HSEsol gives tetragonal Zn₃Mn₂Hf (P4/mmm, no. 123) (with the lattice vectors of HfTi₂Zn₃) a theoretical E_g of 0.00 eV.
DFT (PBEsol) gives monoclinic IrTi₄Zr (C2/m, no. 12) (+2.25% (001) biaxial strain, out-of-plane dimension fixed) an electronic density of states near the Fermi level (within about 0.2 eV) of 1.206 states/eV per atom, an energy difference ΔE with respect to the unstrained lattice of 14.44 meV per atom and an avg. in-plane stress (+ = tension) of 6.488 GPa.
hybrid DFT (HSE06) gives H2Ca2O3 (P-3m1) (+0.8% uniaxial strain along [11-20]) a photon energy at which the absorption coefficient reaches 10 μm⁻¹ of 6.677 eV, a R at 589 nm of 6.247 %, a refractive index at a wavelength of 589 nm of 1.666, an optical extinction coefficient at a wavelength of 589 nm of 0.000, a refractive index at a wavelength of 193 nm of 2.023 and an optical extinction coefficient at a wavelength of 193 nm of 0.094.
r²SCAN+D3(BJ) gives monoclinic P₄Se₂S₃ (C2/c, no. 15) (with the lattice vectors of As₄Se₂S₃) a median energy of optical transitions of 4.546 eV.
DFT (PBEsol) gives MgCdHg2Te4 (Pmm2) (remark: doubtful: the gap is so narrow that the bands may be inverted) a harmonic mean of the directional hole effective masses of 0.072 mₑ.
MS1 gives hexagonal MoNb₂Ta₂P₅ (P6̄m2, no. 187) (P6̄m2 site ordering, fraction of unlike pairs = 0%) an electronic density of states near the Fermi level (within about 0.4 eV) of 0.289 states/eV per atom.
DFT (PBEsol) predicts that tetragonal Sn₃Pt₁₂Cr (P4/mmm, no. 123) (with the lattice vectors of CrNi₁₂Sn₃) has a theoretical E_g of 0.00 eV.
DFT (PBEsol) gives Ni5CuIn9 (P31m) a lowest ω_opt(Γ) (< 0 if imaginary) of 46.86 cm^-1.
DFT (PBEsol) predicts that tetragonal PbZrSr₂O₆ (I4/m, no. 87) (remark: doubtful) has a harmonic mean of the directional hole effective masses of 1.606 mₑ.
DFT (r2SCAN) predicts that HfZr2Ni4Ge4 (Immm) (+0.5% uniaxial strain along [100]) has an average volume per atom of 14.9 Å^3/atom.
optB88-vdW gives orthorhombic FeCu₃Se₂S₂ (Cmm2, no. 35) an average volume per atom of 19.9 Å^3/atom.
PET-OMAD-S (machine-learned potential) gives monoclinic MgSn₂PbS₄ (P2/m, no. 10) an isotropic shear modulus μ (Hill approximation) of 31.50 GPa, a Young's modulus (Voigt–Reuss–Hill average) of 80.74 GPa, a Poisson's ratio (Voigt–Reuss–Hill average) of 0.281, a polycrystalline longitudinal elastic wave velocity v_l of 4.362 km s⁻¹, a speed of sound (shear waves, polycrystal) of 2.406 km s⁻¹ and an elastic Debye temperature θ_D of 281.6 K.
EAM (force field) gives monoclinic Au₃Cu₃Pt₂ (P2/m, no. 10) (P2/m site ordering, fraction of unlike pairs = 53%) an E − E(P2/m order, 67% unlike pairs) of 20.75 meV per atom.
r²SCAN+D3(BJ) gives tetragonal In₂AsP (P4/mmm, no. 123) (applied [001]–[110] shear of +2.25%) a theoretical E_g of 0.00 eV.
PET-OMAD-S (machine-learned potential) predicts that monoclinic Ag₇Pt₃ (C2/m, no. 12) (under biaxial strain of -0.75% in the (001) plane) has an average volume per atom of 15.9 Å^3/atom.
WC predicts that tetragonal TiCaO₃ (I4/mcm, no. 140) (remark: doubtful) has a m_e* of 0.77 mₑ.